Calculated properties

r²SCAN+rVV10 run on otherwise hydrogen-covered silicon (001)-(2×1) surface with SB steps in the nonrebonded configuration, reaction BCl3(g) → BCl2* + Cl* (dissociative adsorption) at two neighbouring atoms of a step's edge (bare Si and bare Si), 4.73 nm² supercell finished: zero-point correction to the adsorption energy before reaction = 0.01 eV, zero-point correction to the reaction energy (from the separated reactants to the product) = 0.03 eV